Simulation summary

crystal & space group & functional & relative energy of the rock-salt form [meV per atom] \\
\hline
lithium astatide & No. 186 & r²SCAN+rVV10 & -10 \\